PtPdSi2 [P21/m] was studied in PET-MAD-S 1.6 (machine-learned potential), where its shear modulus (Hill average) equals 69.21 GPa, its Young's modulus (Hill average) equals 181.0 GPa, its Poisson's ratio (Hill average) equals 0.307, its longitudinal speed of sound in a polycrystal equals 5.008 km/s, its transverse speed of sound in a polycrystal equals 2.641 km/s and its elastic Debye temperature equals 356.7 K. Within RPBE+D3, orthorhombic In2B [Pnnm] (remark: doubtful: it includes the strain energy of another functional's geometry) is found to have an energy of formation of 0.59 eV/atom. Within GGA-PBEsol, a Ru-for-Co substitution (Ru(Co)) in CsCl-type cobalt monosilicide (site fraction 1/16) is found to have a largest spin moment on one atom of 0.700 μB. Within HSE06@PBE, HgPSe3 [C2/c] is found to have a calculated band gap of 1.89 eV. A neutral Li interstitial in In2Ga2AlP5 [Cm] (30-atom cell) was studied in GGA-PBEsol, where its largest shift of a host atom equals 0.091 Å. Within GGA-PBE, the (001) surface of HfZrO4 [P21] (10.5 Å film) is found to have an ionization energy of 3.80 eV. Within GGA-PBEsol, the (010) surface of TiNbAl4 [Amm2] (5.9 Å film) is found to have a density of states within about 0.2 eV of the Fermi level of 0.771 states/eV per atom. Within LDA (VWN), a sheet of 3R-MoS2 [R3m] (1 layer) is found to have a mean electron mass of 0.46 m_e. Within revPBE+D3(BJ), the (010) facet of monoclinic Sr2CN2Cl2 [C2/m] (10.6 Å slab) is found to have an electron affinity of 1.35 eV. A two-dimensional crystal of monoclinic indium monoselenide (number of layers: 2) was studied in PBE+D3(BJ), where its calculated smallest direct gap equals 1.657 eV. In the lab, bulk InSe (rhombohedral, R3m) shows a smallest direct gap of 1.35 eV. Within rev-vdW-DF2, rucklidgeite (Bi2PbTe4) [R-3m] is found to have a volume of 34.7 Å³/atom. monoclinic SnGe4Si4C3 [Cm] was studied in MACE-MPA-0 (machine-learned potential) (remark: doubtful: it relaxed to a cell whose proportions differ from the given one's by over 8%), where its shear modulus (Hill average) equals 35.80 GPa, its Young's modulus (Hill average) equals 94.62 GPa, its highest zone-centre vibration of the computed cell equals 554.8 cm⁻¹ and its energy of mixing from Ge5Si4C3 and Sn5Si4C3 in the Cm structure equals 23.41 meV/atom. orthorhombic ordered TaW0.5Mo1.5 [Amm2] was studied in GGA-PBEsol, where its calculated band gap equals 0.00 eV. Within PBEsol+D3(BJ), the (110) facet of tetragonal ordered Cs0.5K0.5F [P4/mmm] (11.4 Å slab) (remark: doubtful: it includes the strain energy of another functional's geometry) is found to have a surface energy of 0.25 J/m2. The (010) facet of orthorhombic NiPdFe [Imm2] (5.3 Å slab) was studied in GGA-PBEsol, where its work function equals 4.63 eV. monoclinic ordered K0.2Na0.8Cl [C2/m] was studied in r²SCAN, where its lattice constant a equals 6.992 Å, its lattice constant b equals 4.037 Å and its lattice constant c equals 16.82 Å. Within GGA-PBE, an As-for-P substitution (As(P)) in filled skutterudite Os4LaP12 (site fraction 1/24) (remark: doubtful: it includes the strain energy of another functional's geometry) is found to have a substitution energy of 0.63 eV. Within HSE06@PBE, a two-dimensional crystal of 1T-hafnium disulfide [P-3m1] (number of layers: 3) is found to have a calculated smallest direct gap of 2.945 eV. Within r²SCAN, the (010) facet of monoclinic ordered In0.5Al0.5N [Cm] (8.3 Å slab) is found to have an electron affinity of 4.04 eV. The (11-20) facet of rhombohedral ordered Mg0.5Hg0.5Te [R3m] (9.2 Å slab) was studied in GGA-PBEsol, where its electron affinity equals 4.09 eV. Within GGA-PBE, a neutral Mg vacancy defect (Vac(Mg)) in rock-salt magnesium sulfide (54 atoms per supercell) is found to have a calculated widest gap near the Fermi level of 2.829 eV and a calculated gap between filled and empty levels of 0.000 eV. Within PBE+D3(BJ), a neutral Se vacancy defect (Vac(Se)) (site 5 of 5) in trigonal Ga6In2Se5S3 [P3m1] (48-atom supercell, elemental reference states) is found to have a defect formation energy of 2.81 eV. Ga6P5N [Cm] was studied in GGA-PBEsol, where its volume equals 18.5 Å³/atom. A sheet of CrBr2Cl was studied in HSE, where its net moment equals 0.75 μB/atom. Within PBE+D3(BJ), MoReS3Se [Pmn21] is found to have an energy of formation of -0.63 eV/atom. Within r²SCAN, trigonal SnGe2 [P3m1] is found to have an energy of formation of 0.05 eV/atom. Within GGA-PBEsol, the (11-20) facet of trigonal Al2InP3 [P3m1] (4.0 Å slab) is found to have an electron affinity of 3.80 eV. The (100) facet of tetragonal tantalum tetratelluride [P4/mcc] (13.3 Å slab) was studied in r²SCAN, where its mean distance to the nearest neighbour equals 2.885 Å, its distance between the film's outermost nuclei equals 10.70 Å and its shortest distance between two atoms equals 2.852 Å. A two-dimensional crystal of ordered In0.5Ga0.5O was studied in GGA-PBE, where its density of states within about 0.4 eV of the Fermi level equals 0.122 states/eV per atom. An Au-for-Sn substitution (Au(Sn)) in orthorhombic Zr2SnBaO6 [Pmm2] (site fraction 1/4) was studied in r2SCAN+rVV10, where its net spin moment of the cell equals 1 μB and its largest spin moment on one atom equals 0.212 μB. A neutral Se vacancy defect (Vac(Se)) (3-fold site) in triclinic Nb2Se3 [P-1] (Se-rich case, periodic cell with 30 atoms) was studied in PET-OMAD-S (machine-learned potential), where its defect formation energy equals 2.85 eV. The (110) facet of CsCl-type MnNi (10.3 Å slab) was studied in GGA-PBE, where its density of states within about 0.2 eV of the Fermi level equals 0.596 states/eV per atom, its spin polarisation near the Fermi level equals -33.22 % and its largest spin moment on one atom equals 3.616 μB.